Simulation summary

| Crystal | Space group | Theory | Result |
|---|---|---|---|
| monoclinic barium copper sulfide BaCuS₃ | P2₁, no. 4 | r2SCAN+rVV10 | formation energy -1.08 eV per atom |
| orthorhombic intermetallic CaYPtGa | Amm2, no. 38 | DFT (r2SCAN) | per-atom electron population of the occupied Y(4d) states 2.0; barycentre of the filled part of the Y 4d band referenced to the Fermi energy -2.27 eV; per-atom electron population of the occupied Pt(5d) states 9.1; barycentre of the filled part of the Pt 5d band referenced to the Fermi energy -3.46 eV; per-atom electron population of the occupied Ga(4s) states 1.5; barycentre of the filled part of the Ga 4s band referenced to the Fermi energy -6.29 eV |
| monoclinic intermetallic Pt₃Ga₂Sn | P2₁/m, no. 11 | DFT (r2SCAN) | tin electric field gradient (Vzz) 5.67 ×10²¹ V/m²; EFG asymmetry parameter η at the Sn site 0.24 |
| trigonal barium palladium molybdenum oxide BaPdMoO₆ | P312, no. 149 | DFT (r2SCAN) | shortest Mo–O distance 1.92 Å; shortest Pd–O distance 2.00 Å; shortest Ba–O distance 2.69 Å |
| monoclinic rubidium thallium plutonium oxide Rb₃Tl₂PuO₆ | C2/m, no. 12 | DFT (r2SCAN) | conduction-band effective mass at 4° from the a axis 3.1 m_e; effective mass of electrons at an angle of 4° to the normal of the ab plane 9.5 m_e |
| cubic francium rubidium gadolinium fluoride Fr₂RbGdF₆ | Fm3̄m, no. 225 | DFT (r2SCAN) | Nv at 300 K 3.4e+21 cm^-3; energy separation to the next valence band of the same spin 0.00 eV; absolute VBM↑–VBM↓ separation 0.91 eV |
| Ba2In2Se5 | Pbca | r2SCAN+rVV10 | formation energy -1.52 eV per atom |
| monoclinic TlCeP₂S₇ | P2₁/c, no. 14 | r2SCAN+rVV10 | site-resolved magnetic moment (Ce) 0.98 μB |
| rhombohedral hafnium vanadium molybdenum oxide HfV₂MoO₆ | R3, no. 146 | r2SCAN+U shifted to the HSE06 gap | no(589 nm) 3.56; refractive index along the c axis at 589 nm 3.13 |
| orthorhombic rubidium technetium fluoride Rb₂TcF₇ | Pmmn, no. 59 | DFT (r2SCAN) | net spin moment 0.00 μ_B/atom |
| rhombohedral intermetallic NiRuRhIr | R3m, no. 160 | DFT (r2SCAN) | per-atom electron population of the occupied Ni(3d) states 8.7; barycentre of the filled part of the Ni 3d band referenced to the Fermi energy -1.95 eV; per-atom electron population of the occupied Ru(4d) states 7.1; barycentre of the filled part of the Ru 4d band referenced to the Fermi energy -3.45 eV; per-atom electron population of the occupied Rh(4d) states 8.2; barycentre of the filled part of the Rh 4d band referenced to the Fermi energy -3.20 eV |
| monoclinic C₁₀H₁₅NO₂S | P2₁, no. 4 | r2SCAN+rVV10 | nitrogen electric field gradient (Vzz) -6.34 ×10²¹ V/m²; EFG asymmetry parameter η at the N site 0.50; N NQCC (absolute value) 3.13 MHz; highest zero-field quadrupole resonance frequency of the N nuclei 2.75 MHz; sulfur electric field gradient (Vzz) 3.40 ×10²¹ V/m²; EFG asymmetry parameter η at the S site 0.70 |
| triclinic copper molybdate | P1̄, no. 2 | r2SCAN+U | net spin moment 0.00 μ_B/atom |
| triclinic C₇H₉NO₂ | P1̄, no. 2 | r2SCAN+rVV10 | C45 -2.7 GPa; C46 -1.2 GPa; C56 -0.7 GPa |
| Ca2AlSi2 | Immm | DFT (r2SCAN) | average interband ε₂ between 800 and 2500 nm 15 |
| orthorhombic intermetallic Ti₄ZnGa₃ | Fmmm, no. 69 | DFT (r2SCAN) | titanium electric field gradient (Vzz) 3.21 ×10²¹ V/m²; EFG asymmetry parameter η at the Ti site 0.01; Ti NQCC (absolute value) 19.2 MHz; highest zero-field quadrupole resonance frequency of the Ti nuclei 4.10 MHz; zinc electric field gradient (Vzz) -5.01 ×10²¹ V/m²; EFG asymmetry parameter η at the Zn site 0.02 |